Computed values

According to r²SCAN+rVV10, H2O adsorbed on a full inhibitor layer of acetylacetone (enol) (bound by Hacac → C5H7O2* + ½ H2; 2.7 per nm²) on bare W(110) (1.48 nm² cell) has a shortest adsorbate–surface O–W distance (O of the adsorbate, W of the surface) of 2.28 Å, a shortest adsorbate–surface H–O distance (H of the adsorbate, O of the surface) of 1.82 Å, a max. Δd/d_0 of the molecule's O-H bonds on adsorption of 3 % and a net charge of the adsorbed molecule by Bader charge analysis of -0.02 e.